Computed values

At the r2SCAN, for the best-conducting or the mean polarisation level, Pt3Te2 (Cmcm) (remark: above a zero of ε1 at 3.21 eV that is too damped to count) shows a lowest plasmon resonance energy (max-conductivity or avg. polarization) of 19.71 eV.

According to r2SCAN, for the best-conducting or the mean polarisation, Ga9 Ni2 Sc3 (Immm, no. 71) (remark: above a zero of ε1 at 1.08 eV that is too damped to count) has a lowest plasmon resonance energy (max-conductivity or avg. polarization) of 14.87 eV.

According to r2SCAN, for the best-conducting or the mean polarisation, Fe3 N1 Ni1 (Pm$\bar{3}$m, no. 221) (remark: above a zero of ε1 at 1.19 eV that is too damped to count) has a lowest plasmon resonance energy (max-conductivity or avg. polarization) of 12.93 eV.

According to r2SCAN+rVV10, for the best-conducting or the mean polarisation, Sc7In3 (Immm) (remark: above a zero of ε1 at 0.71 eV that is too damped to count) has a lowest plasmon resonance energy (max-conductivity or avg. polarization) of 13.11 eV.